DFT results

## ferroelectric Pca2_1 Hf0.5Zr0.5O2(001) film sandwiched between Mo(110) electrodes under short-circuit conditions, 8 cation planes thick, ordered alloy, bcc Mo strained to fit the film, abrupt single-domain model, polarization counted from cubic fluorite, with Al in place of the metal of the electrode's first plane at its top interface, at the top electrode
TASK on r2SCAN+rVV10 geometries results
remark: the same calculation in r2SCAN+rVV10 missed its lab check; an electrode reconstructed; includes any change in the interface's bonding
change in the electron barrier on polarization switching (pointing away from the electrode minus toward it): 0.90 eV

## a shorted capacitor of wurtzite Al0.67Sc0.33N (0001) between Mo(110) electrodes, 8 cation planes thick, ordered alloy with zigzag chains of the rarer cation, at -2% biaxial strain, bcc Mo strained to fit the film, abrupt single-domain model
PBEsol on r2SCAN+rVV10 geometries results
remark: the same calculation in r2SCAN+rVV10 missed its lab check; the electrode is strained by up to 6.3%; includes any change in the interface's bonding
change in the electron barrier on polarization switching (pointing away from the electrode minus toward it): -0.60 eV

## ferroelectric Pca2_1 Hf0.5Zr0.5O2(001) film sandwiched between W(110) electrodes under short-circuit conditions, 8 cation planes thick, ordered alloy, bcc W strained to fit the film, abrupt single-domain model, polarization counted from cubic fluorite, with Zr in place of all the outermost cations at its top interface, at the bottom electrode
RPBE on r2SCAN+rVV10 geometries results
remark: the same calculation in r2SCAN+rVV10 missed its lab check; includes any change in the interface's bonding
change in the electron barrier on polarization switching (pointing away from the electrode minus toward it): -0.45 eV

## ferroelectric Pca2_1 ZrO2(001) film sandwiched between Mo(110) electrodes under short-circuit conditions, 8 cation planes thick, bcc Mo strained to fit the film, abrupt single-domain model, polarization counted from cubic fluorite, with 1 O added for each outermost cation at its top interface, at the bottom electrode
RPBE on r2SCAN+rVV10 geometries results
remark: the same calculation in r2SCAN+rVV10 missed its lab check; includes any change in the interface's bonding
change in the electron barrier on polarization switching (pointing away from the electrode minus toward it): 0.00 eV